DFT results

1. Pb<sub>2</sub>CdS<sub>2</sub>Se (space group Imm2): MACE-MPA-0 (machine-learned potential) E<sub>form</sub> -0.52 eV/atom
2. AgHg<sub>2</sub>InSe<sub>2</sub>S<sub>2</sub> (space group Pc): r²SCAN E<sub>form</sub> -0.38 eV/atom
3. C<sub>4</sub>H<sub>10</sub>Se (space group P2<sub>1</sub>), external pressure of 2 GPa: HSE06+D3(BJ) (remark: doubtful: the cell isn't fully relaxed) mean atomic volume 8.0 Å3/atom
4. AlB2-type NbB<sub>2</sub> (space group P6/mmm): HSE electronic DOS in a window of about ±0.2 eV centered on the Fermi energy 0.276 states/eV per atom, avg. Fermi velocity v<sub>F</sub> 10.34 10⁵ m/s
5. Ga6Al2Se5S3 (space group P3m1): r2SCAN+D3(BJ) conduction-band effective mass 0.67 m_e
6. UNi<sub>2</sub>Al<sub>3</sub> (space group P6/mmm): r²SCAN (remark: not the ground state) E<sub>form</sub> -0.54 eV/atom
7. Ti<sub>2</sub>ReGa<sub>2</sub> (space group P4/mbm): GGA-PBEsol mean atomic volume 14.9 Å3/atom
8. Y<sub>2</sub>Mo<sub>2</sub>O<sub>7</sub> pyrochlore, uniaxial [001] strain of +1.6%, laterally clamped: HSE net magnetization 0.36 Bohr magnetons per atom